Simulation summary

rev-vdW-DF2 run on step in which adsorbed NH3 and adsorbed Br react to give adsorbed NH2 and adsorbed HBr on W(110) (remark: this method missed its lab check; a lower path, on which other bonds change too, may exist) finished: activation barrier from reactants adsorbed at infinite separation = 1.85 eV